- Ge–O bond cleavage in Ge(OH)F₂-OSiH₃ (a cluster model of SiGe oxide) by H₃PO₄ in aqueous solution, microsolvated by 3 extra waters, 1 mol/L etchant, associative route: ωB97M-V/SMD//B3LYP-D4 (remark: this method missed its lab check; the change with temperature is unreliable) Gibbs free energy of activation ΔG‡ at 80 °C for the greatest climb from the reactants or any previously reached minimum (whether or not on the path) 36.9 kJ mol⁻¹, log₁₀(k_TST/s⁻¹) per bond (80 °C, [etchant] = 1 M) 7.4, Gibbs free energy of activation ΔG‡ at 160 °C for the greatest climb from the reactants or any previously reached minimum (whether or not on the path) 45.3 kJ mol⁻¹, log₁₀(k_TST/s⁻¹) per bond (160 °C, [etchant] = 1 M) 7.5